First-principles data

| compound | system | functional | remark | result |
|---|---|---|---|---|
| 5-layer stack of WSe2 in AbA CaC BcB CbC BcB stacking | site order: bottom to top, uppercase = anion | rev-vdW-DF2 | not checked against measurements | cell parameter a (kept at the isolated-layer value) 3.299 angstrom; interlayer binding energy E$_{b}$ per interface 22.79 meV/Å^2; out-of-plane potential difference (top minus bottom, in vacuum) 106.5 mV; out-of-plane 2D polarization (positive upward) 0.943 pC/m |
| stack of MoS2, WS2 and WS2 (bottom to top) in AbA BaB CbC stacking | stacking sequence read from the bottom up, capital letters denote anions, lattice-matched by strain | r2SCAN+rVV10 | not checked against measurements | unit cell length a 3.173 angstrom; biaxial lattice strain on MoS$_{2}$ 0.05 %; biaxial lattice strain on WS$_{2}$ -0.02 %; interlayer binding energy E$_{b}$ per interface 22.12 meV/Å^2; out-of-plane potential difference (top minus bottom, in vacuum) 85.4 mV; out-of-plane 2D polarization (positive upward) 0.756 pC/m |
| few-layer MoSe$_{2}$ (N = 3) with an AbA-BcB-CaC stacking pattern | site order: bottom to top, uppercase = anion | optB86b-vdW | not checked against measurements | cell parameter a (kept at the isolated-layer value) 3.291 angstrom; interlayer binding energy E$_{b}$ per interface 24.95 meV/Å^2; out-of-plane potential difference (top minus bottom, in vacuum) -104.3 mV; out-of-plane 2D polarization (positive upward) -0.923 pC/m |
| 5-layer stack of BN in Ab Bc Ca Ab Bc stacking | site order: bottom to top, uppercase = anion | rev-vdW-DF2 | not checked against measurements | cell parameter a (kept at the isolated-layer value) 2.509 angstrom; interlayer binding energy E$_{b}$ per interface 21.30 meV/Å^2; out-of-plane potential difference (top minus bottom, in vacuum) 558.0 mV; out-of-plane 2D polarization (positive upward) 4.941 pC/m |
| In$_{2}$S$_{3}$ monolayer (α-In$_{2}$Se$_{3}$ prototype) | +1% in-plane biaxial strain, relaxed starting from a polar phase, metal coordination number 4 in the lower sublayer and 6 in the upper | DFT-LDA | not checked against measurements; another form is lower than the polar one | unit cell length a 3.863 angstrom; geometric thickness (between the outermost planes of atomic centers) 6.26 angstrom; height of the middle anion above the metals' mean 0.397 Å; out-of-plane 2D polarization (positive upward) -13.43 pC/m; change in electrostatic potential from the vacuum below to the vacuum above -1.517 V; mean in-plane 2D stress (positive if tensile) 1.12 N/m |
| 4-layer stack of H-MoTe2 in AbA CaC BcB CbC stacking | site order: bottom to top, uppercase = anion | DFT-LDA | not checked against measurements | cell parameter a (kept at the isolated-layer value) 3.465 angstrom; out-of-plane potential difference (top minus bottom, in vacuum) 138.9 mV; out-of-plane 2D polarization (positive upward) 1.230 pC/m |
| α-In$_{2}$Se$_{3}$ bilayer whose upper layer (4-fold side up) shifts laterally from BaCcB to CbAaC over an AbBcA lower layer (4-fold side down) | strain: -2% biaxial, stacking order: bottom → top, anions: uppercase | r2SCAN+rVV10 | not checked against measurements; a layer's own planes slip at some shifts, so it may keep its form only by symmetry | lattice constant (fixed at the monolayer value under this strain) 3.947 angstrom; change in the electrostatic potential discontinuity, top-side minus bottom-side vacuum -32.2 mV; half the magnitude of the change in 2D out-of-plane polarization on switching 0.142 pC/m; interlayer adhesion energy 16.30 meV/Å^2; maximum interlayer shear stress 309 MPa |
| 4-layer stack of InSe in AbbA CaaC AbbA BccB stacking | site order: bottom to top, uppercase = anion | optB86b-vdW | not checked against measurements | cell parameter a (kept at the isolated-layer value) 4.022 angstrom; interlayer binding energy E$_{b}$ per interface 18.83 meV/Å^2; out-of-plane potential difference (top minus bottom, in vacuum) -7.0 mV; out-of-plane 2D polarization (positive upward) -0.062 pC/m |
| 5L-WS$_{2}$ in the AbA BcB AbA CaC AcA configuration | site order: bottom to top, uppercase = anion | DFT-LDA | not checked against measurements | cell parameter a (kept at the isolated-layer value) 3.131 angstrom; out-of-plane potential difference (top minus bottom, in vacuum) 77.9 mV; out-of-plane 2D polarization (positive upward) 0.690 pC/m |
| 5-layer stack of MoS2 in AbA BcB CaC AcA CbC stacking | site order: bottom to top, uppercase = anion | r2SCAN+rVV10 | - | cell parameter a (kept at the isolated-layer value) 3.171 angstrom |
| trilayer with MoSe$_{2}$ outer layers and a WSe$_{2}$ middle layer, arranged AbA CaC AcA starting from the lowest layer | stacking sequence read from the bottom up, capital letters denote anions, lattice-matched by strain | r2SCAN+rVV10 | not checked against measurements | unit cell length a 3.303 angstrom; biaxial lattice strain on MoSe$_{2}$ 0.01 %; biaxial lattice strain on WSe$_{2}$ -0.02 %; interlayer binding energy E$_{b}$ per interface 21.83 meV/Å^2; out-of-plane potential difference (top minus bottom, in vacuum) 48.4 mV; out-of-plane 2D polarization (positive upward) 0.429 pC/m |
| 3-layer stack of WSi2N4 in AbBcBbA CaAbAaC AcCbCcA stacking | site order: bottom to top, uppercase = anion | DFT-LDA | not checked against measurements | cell parameter a (kept at the isolated-layer value) 2.885 angstrom; out-of-plane potential difference (top minus bottom, in vacuum) -139.6 mV; out-of-plane 2D polarization (positive upward) -1.236 pC/m |